We ran DFT-PBEsol on BaSn2O3 in No. 15 and found that its calculated widest gap near the Fermi level is 1.127 eV and its calculated gap between filled and empty levels is 1.127 eV.
When a neutral Hf vacancy in CuBiHfS4 in No. 74 (supercell of 28 atoms) is calculated with hybrid DFT (HSE06) (remark: doubtful: the moment doesn't fit the electron count, so bands are partly filled on this k-mesh), the calculated widest gap near the Fermi level is 0.929 eV, the calculated gap between filled and empty levels is 0.000 eV, the net spin moment of the cell is 3 μB and the largest spin moment on one atom is 0.223 μB.
When CsK2Br3 in No. 164 is calculated with DFT-PBEsol, the volume is 38.5 Å³ per atom.
When Pd8GaTe2(001) surface in No. 2 (slab thickness = 12.7 Å) is calculated with r2SCAN+SOC (remark: doubtful: it includes the strain energy of another functional's geometry), the surface energy is 0.80 J/m².